Task: estimate the r2SCAN meta-GGA result for Cr4GeC2As (space group P-6m2).
Answer: magnetic moment per atom 0.01 Bohr magnetons per atom

Task: estimate the r2SCAN meta-GGA result for V<sub>4</sub>Si<sub>2</sub>C (space group Pbam).
Answer: R at λ = 450 nm 51 %, R at λ = 550 nm 55 %, R at λ = 633 nm 54 % and R at λ = 650 nm 54 %

Task: estimate the r2SCAN+rVV10 result for In<sub>2</sub>Ga<sub>3</sub>Bi<sub>2</sub> (space group C2/m).
Answer: indium 5s density of states at the Fermi energy per eV per indium atom 0.16, indium 5p density of states at the Fermi energy per eV per indium atom 0.21, gallium 4s density of states at the Fermi energy per eV per gallium atom 0.087, gallium 4p density of states at the Fermi energy per eV per gallium atom 0.25, bismuth 6s density of states at the Fermi energy per eV per bismuth atom 0.032 and bismuth 6p density of states at the Fermi energy per eV per bismuth atom 0.48

Q: What does r2SCAN+rVV10 give for (NH4)2C4O4 (space group C2/m)?
A: The effective mass m<sub>n</sub>* for electrons 14° away from the c axis is 0.99 mₑ, the m<sub>e</sub>* at 14° from the (100) plane normal is 2.5 mₑ and the effective electron mass in the b direction is 25 mₑ.

Q: What does r2SCAN shifted to the HSE06 gap give for BaSr<sub>2</sub>TeO<sub>6</sub> (space group P2<sub>1</sub>/c)?
A: The index of refraction at 589 nm almost perpendicular to the ab-plane is 1.84, the refractive index at 589 nm for light polarized at 3° to a is 1.86 and the n (E ∥ b, λ = 589 nm) is 1.87.

Q: What does r2SCAN+rVV10 give for Si5H8Cl4 (space group I-4)?
A: The shortest Si–H bond length is 1.48 Å, the shortest Si–Cl bond length is 2.09 Å and the shortest Si–Si distance is 2.35 Å.

Q: What does r2SCAN meta-GGA give for Ag2Zn2Al3 (space group C2/m)?
A: The CIELAB lightness L* is 90, the color coordinate a* is -1, the b* coordinate in CIELAB colour space is -1 and the chroma (C*<sub>ab</sub>) is 2.

Q: What does HSE06 hybrid DFT give for Mg<sub>2</sub>V<sub>3</sub>O<sub>8</sub> (space group P6<sub>3</sub>mc)?
A: The calculated minimum vertical gap between the valence and conduction bands is 2.48 eV.